Q: What does PBE0-D3(BJ)/SMD//B3LYP-D4 give for the oxidation of GeH₂(OH)-SiH₃ (cluster model of SiGe) at the Ge-Si bond by CH₃CO₃H in the presence of HF in water (3 extra explicit H2O, preassociated etchant at 1 mol/L, multistep oxidation) (remark: this method missed its lab check)?
A: The Gibbs energy change ΔG for forming the prereaction complex from the separated reactants at 25 °C is 11.8 kJ/mol, the G(TS1) − G(separated reactants) for Si–O formation at 25 °C is 86.3 kJ/mol, the Gibbs energy of the uncleaved intermediate referenced to infinitely separated reactants at 25 °C is 56.6 kJ/mol, the Gibbs energy of the second transition state relative to the separated reactants (Ge-O forms, Ge-Si breaks, O-O breaks and 3 H transfers, 25 °C) is 70.1 kJ/mol and the ΔG(separated reactants → product complex) at 25 °C is -422.6 kJ/mol.

Q: What does hybrid DFT (HSE06) give for V_O defect in the interface region of a-ZrO₂ on a-SiO₂ (3.0 Å into the amorphous ZrO₂ from interface 2, site bonded to 4 Zr, EF at the VBM of amorphous ZrO₂, vs. O₂ molecules) (remark: one site in one model; a lower structure may be missing; not checked against measurements)?
A: The ΔHf (q = +2) is -3.81 eV.

Q: What does DFT (r2SCAN) give for zirconium at the coincidence-lattice interface of molybdenum (110) with the (0001) face of β-phase Si₃N₄ (area per solute 1.05 nm², supercell with 15:2 surface cells, rotation angle 19.5°, in-plane strains in Si₃N₄ of 3.6% and 1.5%) (remark: this method missed its lab check; an idealized interface, with no sites tried inside the Si3N4; the fracture surfaces are metastable)?
A: The effect of solute on work of separation, per solute atom, Rice-Wang (positive = cohesion-enhancing, negative = embrittling), Mo-side fracture surface carrying the solute is 0.53 eV and the solute-induced change in work of separation, with the solute on the Mo side after fracture is 0.08 J/m².

Task: estimate the RPBE//rev-vdW-DF2 result for the reaction Hf(NH3)CpCl* → Hf(NH3)(Cp)* + Cl* on Hf/N-terminated HfN(100) (remark: this method puts whole depositions too far uphill).
Answer: surface reaction energy ΔE, each adsorbate in its own cell 0.11 eV

Q: What does DFT (r2SCAN) give for the N–N complex (N(O)–N(O)) in theta-aluminum oxide (charge +2, at a 3-fold site of O, Ci symmetry, atom: the other of the defect's two N, with 1 N and 2 Al as neighbours)?
A: The highest local vibrational mode (LVM) frequency with only this atom allowed to move is 1095 cm-1, the ν̃_E (intermediate-stiffness axis, all other atoms fixed) is 644 cm-1 and the Einstein-oscillator wavenumber ν̃_E for one atom vibrating along its axis of smallest force constant in an otherwise rigid lattice is 442 cm-1.

Q: What does rev-vdW-DF2//r2SCAN+rVV10 give for the etch step F(g) → F (on the site's own Ge), with none of the surface's bonds parted (the first reaction of F• near the Ge-Ge back bond of (*Ge)3GeCl) on Ge(111), with one Cl on each top Ge atom (1.25 nm² cell) (remark: not checked against measurements; a state is metallic, and so sensitive to the k-mesh)?
A: The reaction energy from separated reactants to product is -2.98 eV.

Q: What does DFT (r2SCAN) give for boundary diffusion of Zn in hcp Ru along the (10-11)[1-210] symmetric tilt boundary (remark: this method missed its lab check)?
A: The substitutional Zn energy relative to the most stable Zn site there is 0.00 eV and the relative stability of the Zn_Ru–V_Ru pair (energy above the most stable Zn state there) is 1.93 eV.

Task: estimate the LAK on r2SCAN geometries result for an In atom (neighbours O at 2.02, 2.06, 2.11, 2.25 and 2.27 Å; nearest metal Zn at 3.14 Å; 2.31 Å from the defect) at an O vacancy (charge +2; the missing O was bonded to 2 In and 2 Zn; nearest metals Zn at 1.7 Å, In at 2.2 Å, In at 2.3 Å, Zn at 2.9 Å and Zn at 3.2 Å) in amorphous InZnO_x (In/Zn = 1/2) (remark: such values missed their lab check, which had only other elements; a learned potential made the glass).
Answer: ¹¹⁵In quadrupolar coupling constant C_Q 183 MHz and ηQ 0.31

Q: What does DFT (r2SCAN) give for an O atom (bonded to 2 In and 1 Zn; 3.23 Å from the defect) at interstitial H (charge +1; as a hydroxyl; nearest metals Zn at 2.5 Å, In at 2.6 Å, In at 2.6 Å, In at 2.7 Å and In at 3.1 Å) in amorphous InZnO_x (In/Zn = 1/1) (remark: such values missed their lab check; a learned potential made the glass; includes a lasting rearrangement of the glass)?
A: The NQCC C_Q for ¹⁷O is 5.13 MHz and the ηQ is 0.37.

Task: estimate the ωB97M-V/SMD//B3LYP-D4 result for S(O)₂(OH)(OOH) + GeH₂(OH)(GeH₃) → H₂SO₄ + GeH₂(OH)(OGeH₃) (in water) (undissociated solutes at 1 mol L⁻¹ in pure water, no explicit solvent molecules) (remark: checked against only a few measurements).
Answer: ΔrG(25 °C) -392.9 kJ/mol and electronic energy change of the reaction -396.8 kJ/mol

Task: estimate the LC-ωPBE-D3(BJ)/SMD//B3LYP-D4 result for Si-O acid hydrolysis of Si(OH)₂F-OH by H₃O⁺(aq) (3 extra explicit H2O, [etchant] = 1 M, associative pathway) (remark: this method missed its lab check; in ωB97M-V/SMD it lies below a neighboring minimum, so is no barrier from that side; probably too high, as the hydronium must stay beside the bond).
Answer: G(TS1) − G(separated reactants) for Si–O formation at 25 °C 66.1 kJ/mol, Gibbs free energy of the second transition state (H transfer) relative to the separated reactants at 25 °C 58.7 kJ/mol and relative Gibbs energy of the third transition state (hydrogen transfer, 25 °C, separated reactants = 0) 59.7 kJ/mol

Task: estimate the r2SCAN+rVV10 result for the band of the antisymmetric deformation of CH3 bonded to Si (6 modes per cell) at the reacting site before the step O-SiMe3* + HfCl4 → O-HfCl3* + SiMe3Cl (earlier: SiMe3(NMe2) binds at O-H and loses NMe2 as HNMe2) on α-cristobalite SiO₂(101) with a single-silanol density of 4.9 nm⁻² (A_cell = 1.6 nm²) (remark: such values missed their lab check in r2SCAN+rVV10).
Answer: ω_harm (intensity-weighted mean) 1455 cm-1 and harmonic wavenumber with deuterium substituted for hydrogen 1049 cm-1

Task: estimate the r2SCAN+rVV10 result for the ligand transfer F* + Ga(CH3)3 → CH3* + GaF(CH3)2, which hands CH3 to the added Al atom (originally bonded to 5 F) on α-AlF3(01-12) with one added AlF3 unit (1.92 nm² cell) (remark: the saddle covers only part of the step).
Answer: Bader charge of the reacting Al atom at the transition state 2.63 e, Bader charge of the reacting F atom at the transition state -0.86 e, Bader charge of the reacting Ga atom at the transition state 1.41 e and Bader charge of the reacting C atom at the transition state -0.62 e

Q: What does r2SCAN+rVV10 on rescaled rev-vdW-DF2 geometries give for substitutional Sc at a site 3.0 Å below the Mo(100) surface (remark: the same calculation in rev-vdW-DF2 missed its lab check on pure metals)?
A: The reaction energy ΔE for host + Sc(s) → Sc-substituted host + Mo(s) is -0.10 eV and the ΔE_seg (this site minus the equivalent site at 4.6 Å depth) is -0.60 eV.

Q: What does a collision-limit estimate on ωB97M-V//PBE0-D3(BJ) give for the gas-phase reaction Hf(OMe)3(OSiMe3) → Hf(OMe)3 + OSiMe3 (remark: not checked against measurements)?
A: The log10 of the upper limit to the high-pressure-limit rate constant (s⁻¹) at 200 °C is -42.5, the log10 of the upper limit to the high-pressure-limit rate constant (s⁻¹) at 300 °C is -31.5 and the log10 of the upper limit to the high-pressure-limit rate constant (s⁻¹) at 400 °C is -23.7.

Q: What does r2SCAN-D4/SMD//B3LYP-D4 give for Ge–O bond cleavage in Ge(OH)-OGeOH (a cluster model of GeO) by H₂O₂ in aqueous solution with the reagent's O–O bond left intact (3 extra explicit H2O, [etchant] = 1 M, associative pathway) (remark: this method missed its lab check)?
A: The ΔG‡(25 °C, largest rise from reactants or any earlier minimum, incl. off-path) is 37.0 kJ/mol and the log10 of the reaction rate per bond in 1/s from the Eyring equation at 25 °C with 1 M etchant is 6.3.

Task: estimate the transition-state theory on rev-vdW-DF2//r2SCAN+rVV10 result for the reaction H2O → OH* + H* (dissociative adsorption) on bare Au(111) (1.16 nm² cell) (remark: r2SCAN+rVV10 missed its lab check on barriers).
Answer: log10(rate/s⁻¹) per free site from the gas at 1 Torr, 100 °C -17.5, log10(rate/s⁻¹) per free site from the gas at 1 Torr, 200 °C -13.3, log10(rate/s⁻¹) per free site from the gas at 1 Torr, 300 °C -10.5, log10(rate/s⁻¹) per free site from the gas at 1 Torr, 400 °C -8.6, lg(k/s⁻¹), adsorbed state → TS, at 100 °C -11.0 and lg(k/s⁻¹), adsorbed state → TS, at 200 °C -6.4

Task: estimate the HSE06-D3(BJ) on r2SCAN+rVV10 geometries result for an antiparallel bilayer of GaSe-type InS on ZrSe2 in AbC CbbC stacking (sites lettered from the bottom, anions in capitals, strained to a common lattice) (remark: not checked against measurements).
Answer: Δφ (electrostatic potential in vacuum, above minus below) 73.1 mV

Task: estimate the optB86b-vdW result for parallel bilayer MoSi₂N₄, AbBcBbA BcCaCcB → AbBcBbA CaAbAaC sliding (anion sites in capitals, lowest plane first, at a biaxial strain of -2%) (remark: not checked against measurements; this method probably binds layers somewhat too strongly).
Answer: layer-layer binding energy 26.83 meV Å⁻², potential energy barrier for sliding one layer over the other 9.79 meV per unit cell and interlayer slip barrier per unit interface area 1.397 meV Å⁻²

Q: What does HSE06 ΔSCF give for a Ga atom (bonded to 1 O at 1.86 Å, 1 Cl at 2.22 Å and 2 As at 2.41 to 2.42 Å; bonded to the added Cl; 0.8 Å into the GaAs from the interface) at a Ga dangling bond (backed by two As and one O) with added Cl (charge 0; 0.2 Å into the GaAs from the interface) in a stack of Al2O3 on Ga-terminated GaAs(001) (remark: atoms' shifts narrowly missed their lab check; one small model of the interface)?
A: The EB(Ga 2p, with defect) − EB(Ga 2p, same atom without defect) is 0.48 eV.

Q: What does hybrid DFT (HSE06) give for K on the Al site (K(Al)) in ordered Sc₀.₁₂₅Al₀.₈₇₅N [Cm] (ordered compound, not a random alloy, Wyckoff site 2a, 4 × N at d_avg = 1.91 Å)?
A: The r_min(K–N), charge state q = +2 is 2.36 Å, the distance of the K atom from the lattice site, charge +2 is 0.06 Å, the r_min(K–N), charge state q = +1 is 2.36 Å, the distance of the K atom from the lattice site, charge +1 is 0.05 Å, the r_min(K–N), charge state q = 0 is 2.35 Å and the distance of the K atom from the lattice site, charge 0 is 0.18 Å.

Task: estimate the hybrid DFT (HSE06) result for an O vacancy near the a-Al₂O₃/c-In₂O₃(001) (bixbyite) interface (bixbyite In₂O₃, d = 4.8 Å from interface 2, 4 In neighbours) (remark: one site in one model).
Answer: net spin moment of the cell at charge 0 0.00 μB and R_min(In-In) across the vacancy (charge 0) 3.33 Å

Task: estimate the r2SCAN+rVV10 result for an O atom (in Cl2OV; bonded to V) of the adsorbed product of the step N-H* + VOCl3 → N-VOCl2* + HCl on Si₃N₄(0001) (β phase, NH₂: 6.0 nm⁻², NH: 6.0 nm⁻²) (surface coverage 0.67 nm⁻²) (remark: the product may have lower forms).
Answer: length of the O–V bond 1.58 Å and height h above the top non-H atom of the adsorbate-free slab 1.8 Å

Q: What does DFT (r2SCAN) give for a Zn atom (bonded to 4 O; 3.59 Å from the defect) at an O vacancy holding one H (charge +1; as H on metal; the missing O was bonded to 2 In and 2 Zn; nearest metals Zn at 1.7 Å, In at 2.0 Å, In at 2.6 Å, Zn at 2.8 Å and Zn at 3.0 Å) in amorphous In-Ga-Zn oxide (In:Ga:Zn = 5:1:6) (remark: not checked against measurements; a learned potential made the glass; without the cell's charged background, about 0.2 eV higher per unit of positive charge; with the core hole its sign may differ)?
A: The initial-state Zn 1s core-level binding energy shift relative to the Zn average in the defect-free film is -0.44 eV and the initial-state chemical shift of the Zn 1s XPS binding energy from the same atom's defect-free value is 0.04 eV.